First-principles data

monoclinic Ga2S3 [Cc], (100) surface
functional: DFT (r2SCAN)
remark: may be polar
E_surf: 0.58 J/m²